Q: What does GFN1-xTB (tight binding) give for Si2 Sn1 (I4/mmm, #139)?
A: The V/N is 16.7 Å³ per atom.

Q: What does PBEsol give for Fe1 Ir4 (C2/m, #12) (at 8 GPa)?
A: The V/N is 13.2 Å³ per atom.

Q: What does WC give for AgAu2Sn (Cmc21)?
A: The V/N is 19.0 Å³ per atom.

Task: estimate the r2SCAN result for B4 Ni2 Ta1 (Immm, #71) (at 3 GPa).
Answer: V/N 8.5 Å³ per atom

Q: What does PBEsol give for Au1 O2 Sr1 (C2/m, #12) (-1% uniaxial strain along [010])?
A: The V/N is 15.5 Å³ per atom.

Task: estimate the r2SCAN result for Cd1 Hg3 S2 Se1 Te1 (Imm2, #44) (Imm2 order with 100% unlike pairs).
Answer: V/N 29.1 Å³ per atom

Task: estimate the MACE-MPA-0 (machine-learned potential) result for As2 O1 Sr4 (I4mm, #107).
Answer: V/N 27.9 Å³ per atom

Q: What does PBEsol give for Cd1 Pd3 (Pm-3m, #221)?
A: The V/N is 15.5 Å³ per atom.

Q: What does PBEsol give for TaSiC2 (Pmm2)?
A: The V/N is 11.4 Å³ per atom.

Q: What does PBEsol give for Cd12 Mo1 (Im-3, #204)?
A: The V/N is 20.6 Å³ per atom.

Q: What does PET-OMAD-S (machine-learned potential) give for C2 Pb1 Sc4 Zn1 (P-6m2, #187)?
A: The V/N is 17.5 Å³ per atom.

Q: What does rev-vdW-DF2 give for Sb4O2S2TeSe (P-1) (P-1 order with 100% unlike pairs)?
A: The V/N is 23.7 Å³ per atom.